DFT results

Formula & Space group & System & Method & Remark & Result & expt. \\
\hline
LaZrSbO6 & P312 & - & DFT-PBEsol & without LO-TO splitting & highest Γ-point phonon frequency 641 1/cm & - \\
USbTe & I4/mmm & - & PET-OMat-S (machine-learned potential) & without LO-TO splitting & highest Γ-point phonon frequency 148 1/cm & - \\
MoW2Se3Te3 & No. 156 & - & r²SCAN+rVV10 & - & formation energy -0.2 eV atom⁻¹ & - \\
FeIr4Mg3 & No. 123 & - & MACE-MPA-0 (machine-learned potential) & - & bulk modulus K 175 GPa & - \\
NiAgCu6 & Pmm2 & +2% biaxial strain in the (010) plane & EAM (force field) & - & volume 13 A^3/atom & - \\
HfVS3Se & Pm & - & rVV10 & - & electronic density of states near the Fermi level (within about 0.2 eV) 0.458 states/eV per atom; spin polarization P close to the Fermi level 85.18 %; Hill-averaged shear modulus GH 24.32 GPa; Young's modulus (Voigt–Reuss–Hill average) 60.43 GPa; largest on-site spin moment 1.098 Bohr magnetons; ν (Hill average) 0.242 & - \\
tetragonal Cu2CdGeSe4 & - & - & DFT-r2SCAN & - & volume 23 A^3/atom & - \\
CrAl & Fd-3m & - & DFT (LDA) & - & volume 12 A^3/atom & - \\
Sc2CrIr9 & No. 123 & - & PET-OMat-S (machine-learned potential) & - & elastic constant C44 170.3 GPa; ν (Hill average) 0.262; longitudinal wave speed cL in a polycrystal 4.960 km/s; isotropic aggregate VS 2.818 km/s; elastic Debye temperature θD 379.6 K & - \\
Li2MoTe4 & No. 121 & at 2 GPa & r²SCAN+rVV10 & - & lattice parameter a 6.245 Å; lattice constant c 10.50 Å; ρ 5.030 g cm⁻³; average nearest-neighbor distance 2.578 Å; shortest center-to-vertex distance in the Mo coordination polyhedron 2.534 Å; distance from molybdenum to the furthest atom in its first coordination sphere 2.534 Å & - \\
anatase-type SnO2 & I41/amd & - & DFT-PBEsol & - & formation energy -1.7 eV atom⁻¹ & SnO2 (P42/mnm): formation enthalpy = -577.6 kJ/mol (298 K) \\
Ag2CeN2 & P-3m1 & -1.2% biaxial strain in the (0001) plane & DFT-PBEsol & - & volume 15 A^3/atom & - \\